Simulation summary

K4ZnAs2 (space group R-3m, rhombohedral) (+1% biaxial strain parallel to (0001)) was studied in DFT-PBEsol (remark: without LO-TO splitting), where its maximum zone-center phonon frequency (no LO-TO splitting) equals 324 cm^-1.